Simulation summary

amorphous Ga2O3, Ga atom (neighbours O at 1.86, 1.87, 1.88 and 1.89 Å; nearest metal Ga at 3.12 Å; 2.38 Å from the defect) at interstitial H (charge 0; as unbonded H; nearest metals Ga at 2.4 Å, Ga at 2.7 Å, Ga at 2.8 Å, Ga at 2.9 Å and Ga at 3.0 Å) / r2SCAN meta-GGA (remark: a learned potential made the glass; this method's Ga and In couplings were 30 to 70% too small in two measured radicals; the isotropic part lacks core polarization; this form is never the stable one in HSE06) / Ga-69 isotropic HFCC -54.2 MHz / ⁶⁹Ga principal HFCC (smallest in magnitude) -49.5 MHz / principal ⁶⁹Ga hyperfine coupling constant of intermediate magnitude -56.3 MHz / gallium-69 principal hyperfine parameter A of largest magnitude -56.7 MHz
amorphous ternary oxide containing gallium and zinc in a mole ratio of 5 to 1, Ga atom (neighbours O at 1.83, 1.84, 1.86 and 1.87 Å; H at 2.14 Å; nearest metal Ga at 3.20 Å; 2.14 Å from the defect) at interstitial H (charge 0; as H on metal; nearest metals Ga at 2.0 Å, Ga at 2.1 Å, Ga at 2.3 Å, Ga at 2.5 Å and Ga at 3.0 Å) / r2SCAN meta-GGA (remark: a learned potential made the glass; this method's Ga and In couplings were 30 to 70% too small in two measured radicals; the isotropic part lacks core polarization; this form is never the stable one in HSE06) / Ga-69 isotropic HFCC -88.3 MHz / ⁶⁹Ga principal HFCC (smallest in magnitude) -85.3 MHz / principal ⁶⁹Ga hyperfine coupling constant of intermediate magnitude -88.7 MHz / gallium-69 principal hyperfine parameter A of largest magnitude -90.9 MHz